Within MACE-MPA-0 (machine-learned potential), ZrNbW$_{2}$N$_{4}$ (No. 187) (remark: doubtful: it relaxed to a cell whose proportions differ from the given one's by over 8%) is found to have a frequency of the lowest Γ-point optical mode (negative values denote imaginary frequencies) of 59.91 1/cm.
Within GGA-PBEsol, PtNi$_{2}$Ga (No. 119) is found to have an elastic stiffness coefficient c$_{13}$ of 196.4 GPa, an elastic stiffness coefficient c$_{33}$ of 276.2 GPa, an elastic stiffness coefficient c$_{44}$ of 91.63 GPa, a ν (Hill average) of 0.360, a polycrystalline longitudinal sound velocity of 4.911 km s⁻¹ and a polycrystalline transverse sound velocity of 2.295 km s⁻¹.
The (001) surface of MgZn3O4 (C2/m) (11.1 Å film) was studied in HSEsol, where its ionization energy equals 6.87 eV.
Cd substituting for Au in BaAuZn2Ge (I4mm) (1 in 5) was studied in r2SCAN+SOC, where its density of states within about 0.4 eV of the Fermi energy equals 0.358 states/eV per atom.
Within BEEF-vdW, Ba$_{2}$Cu$_{6}$P$_{3}$ (No. 189) (remark: doubtful: it includes the strain energy of another functional's geometry) is found to have an E$_{form}$ of -0.46 eV/atom.
Within HSE12, the (0001) surface of IrZnIn2 (P63/mmc) (8.6 Å film) is found to have a calculated E$_{gap}$ of 0.00 eV.
Within HSE, F substituting for C in HfZrCS (P-6m2) (1 in 8) is found to have a substitutional energy of 0.49 eV.
Within HSE, a neutral Zn vacancy in TiCoNiZn (No. 216) (32-site supercell) is found to have a density of states within about 0.4 eV of the Fermi energy of 0.542 states/eV per atom.
A P-for-O substitution in Zr$_{4}$C$_{3}$O (No. 65) (1 in every 4 substituted) was studied in SevenNet-0 (machine-learned potential), where its substitutional energy equals 3.84 eV.
rock-salt SnTe (No. 225) was studied in MACE-MPA-0 (machine-learned potential), where its K$_{0}$ equals 38 GPa. In experiments on SnTe (Fm-3m), the bulk modulus is 43.3 GPa (cubic, single crystal, 250 K, from single-crystal elastic constants).
the AuCu$_{4}$(110) surface (No. 139) (3.8 Å slab) was studied in LDA, where its calculated E$_{gap}$ equals 0.00 eV.
A neutral Cs vacancy in Cs2ThCl6 (P-3m1) (27-atom cell, from the pure elements) was studied in r2SCAN+rVV10 (remark: doubtful: it includes the strain energy of another functional's geometry), where its energy of formation equals 6.54 eV.
Nb$_{2}$VRh (No. 131) was studied in r²SCAN, where its density of states within about 0.4 eV of the Fermi energy equals 0.942 states/eV per atom.
the YTaN$_{2}$(11-20) surface (No. 194) (4.7 Å slab) was studied in GGA-PBEsol, where its E$_{vac}$ − E$_{F}$ equals 3.21 eV.
Within r2SCAN+SOC, the BaAuSn(100) surface (No. 44) (9.9 Å slab) is found to have an E$_{vac}$ − E$_{F}$ of 3.00 eV.
An Al-for-Te substitution (site 3 of 5) in In$_{7}$Te$_{10}$ (No. 155) (1 in every 20 substituted) was studied in r²SCAN, where its calculated largest gap near E$_{F}$ equals 0.748 eV and its calculated ε(lowest unoccupied) − ε(highest occupied) equals 0.748 eV.